First-principles data

Q: What does r²SCAN give for Cu_Ir at the IrAl(110)/α-quartz SiO2(0001) coincidence interface with O-terminated SiO2 (1.27 nm² of interface per solute atom, surface cell ratio 10:6, relative rotation 0°, residual SiO2 strain 1.4% / -0.6%) (remark: not checked against measurements; an idealized interface, with no sites tried inside the SiO2; the partner has distorted; the host has moments that may be an artifact; the conductor would break within itself first; the fracture surfaces are metastable; the bare oxygen-rich face may have a lower form)?
A: The energy to move a solute from a substitutional site in bulk IrAl to the IrAl fracture surface (negative if bound) is -1.94 eV.